First-principles data

tetragonal TiGa₃(101)/rhombohedral HgIn(011̄2) interface | r²SCAN+rVV10 | separation work 1.76 J m-2 | minimum interfacial distance 2.96 Å | interfacial contact potential 0.400 eV
Pnma SnSe(100) on P-4m2 InGaAs2(100) [zincblende (110)] | r²SCAN+rVV10 | separation work 0.396 J m-2 | minimum interfacial distance 2.78 Å | interface dipole -0.479 eV
P-3m1 SrMg2N2(10-11) on F-43m BeSe(110) | r²SCAN+rVV10 | separation work 0.758 J m-2 | minimum interfacial distance 1.56 Å | interface dipole -1.67 eV
monoclinic niobium diarsenide (101̄)/orthorhombic Ca₃VN₃(001) interface, lattice match 2 | r²SCAN+rVV10 | minimum interfacial distance 2.48 Å | interface dipole 2.29 eV
amorphous Al₀.₅P₀.₅O₁.₇₁N₀.₁₉ gate dielectric on gallium nitride | r2SCAN (remark: a learned potential made the glass) | density of the dielectric 2.34 g cm⁻³ | high-frequency dielectric constant of the insulator 2.28
cubic Sc₃InN(110)/cubic lanthanum aluminate (110) interface | r²SCAN+rVV10 with HSE06 band edges (remark: this method failed a lab check: a barrier's change between two metals on one substrate) | Schottky barrier to the conduction band 0.336 eV | Schottky barrier to the valence band 4.53 eV
cubic calcium(110)/cubic RuGe(110) interface | r²SCAN+rVV10 | minimum interfacial distance 2.78 Å | interface dipole -2.19 eV
hexagonal PtSn(101̄1)/cubic zinc telluride (100) interface | r²SCAN+rVV10 | minimum interfacial distance 2.50 Å | interface dipole 0.668 eV
bismuth oxychloride/antimonene van der Waals heterostructure | r²SCAN+rVV10 with HSE06 band edges (remark: this method failed a lab check: barrier for holes) | valence band offset of antimonene with respect to BiOCl 3.26 eV
I4/mmm In(101) on Imm2 Cu2GeTe3(010) | r²SCAN+rVV10 | separation work 0.595 J m-2 | minimum interfacial distance 2.67 Å | interfacial contact potential -0.712 eV
P42/mnm MgF2(100) on F-43m BN(110) | r²SCAN+rVV10 | separation work 0.711 J m-2 | minimum interfacial distance 1.51 Å | interface dipole -2.09 eV
amorphous Hf0.6Mg0.4O1.6 on 4H-SiC | dielectric-dependent PBE0 (remark: a learned potential made the glass) | calculated Eg of the dielectric 6.24 eV
Fm-3m Al(100) on I-4 ZnAl2Se4(100) | r²SCAN+rVV10 with HSE06 band edges (remark: this method failed a lab check: a barrier's change between two metals on one substrate) | Schottky barrier to the conduction band 1.51 eV | Schottky barrier to the valence band 1.72 eV
cubic lanthanum monosulfide (100)/tetragonal scandium vanadate (110) interface | r²SCAN+rVV10 with HSE06 band edges (remark: this method failed a lab check: a barrier's change between two metals on one substrate) | Schottky barrier to the conduction band 0.444 eV | Schottky barrier to the valence band 3.70 eV
monoclinic tantalum diantimonide (201̄)/cubic potassium chloride (100) interface | r²SCAN+rVV10 | minimum interfacial distance 3.59 Å | interface dipole 0.446 eV
aluminum arsenide/AlAsSb (12.5% Sb) interface, strained to GaAs (001) | HSE06 + spin-orbit coupling | conduction band offset of AlAs₀.₈₇₅Sb₀.₁₂₅ with respect to AlAs -0.0469 eV | valence band offset of AlAs with respect to AlAs₀.₈₇₅Sb₀.₁₂₅ -0.301 eV | calculated bandgap of AlAs 1.97 eV | calculated bandgap of AlAs₀.₈₇₅Sb₀.₁₂₅ 1.62 eV